{"compound": "AgPtLu2", "space_group": "P4/mmm, no. 123", "method": "GGA-PBEsol", "bulk modulus [GPa]": 106}
{"compound": "Na4Fr4Te3Se", "space_group": "I4mm, no. 107", "method": "GGA-PBEsol", "bulk modulus [GPa]": 17}
{"compound": "TaMoVCrC2", "space_group": "P4mm", "method": "MACE-MPA-0 (machine-learned potential)", "bulk modulus [GPa]": 298}
{"compound": "Ir10WTa", "space_group": "C2/m, no. 12", "method": "SevenNet-0 (machine-learned potential)", "bulk modulus [GPa]": 327}
{"compound": "NbW4Ta2", "space_group": "R-3m, no. 166", "method": "HSE", "bulk modulus [GPa]": 269}
{"compound": "vanadyl arsenate", "space_group": "P4/nmm, no. 129", "method": "PBEsol+U+D3(BJ)-ATM", "bulk modulus [GPa]": 64}
{"compound": "ZnMgTi2Lu4N2", "space_group": "I4/mmm, no. 139", "method": "GGA-PBEsol", "bulk modulus [GPa]": 109}
{"compound": "Ge2MnTe4", "space_group": "C2/m, no. 12", "method": "GGA-PBEsol", "bulk modulus [GPa]": 42}
{"compound": "Sc2TeSe", "space_group": "P-6m2, no. 187", "method": "GGA-PBEsol", "bulk modulus [GPa]": 79}
{"compound": "TePI", "space_group": "P3m1, no. 156", "method": "LDA", "bulk modulus [GPa]": 32}
{"compound": "ZrTeS4", "space_group": "C2/m, no. 12", "method": "PET-OMAD-S+D3(BJ) (machine-learned potential)", "bulk modulus [GPa]": 42}
{"compound": "In2ZnLi2Se4S", "space_group": "Cm, no. 8", "method": "PET-OMat-S (machine-learned potential)", "bulk modulus [GPa]": 36}
{"compound": "ZnHgMg2Se4", "space_group": "I-42m, no. 121", "method": "PET-MAD-S 1.6+D3(BJ) (machine-learned potential)", "bulk modulus [GPa]": 52}
{"compound": "Cd2Zn2SSeTe2", "space_group": "Fmm2, no. 42", "method": "GGA-PBEsol", "bulk modulus [GPa]": 53}
{"compound": "MgAgSr2", "space_group": "P4/mmm, no. 123", "method": "GGA-PBEsol", "bulk modulus [GPa]": 26}
{"compound": "HfZrNbN3", "space_group": "P63mc", "method": "PET-OMat-S (machine-learned potential)", "bulk modulus [GPa]": 263}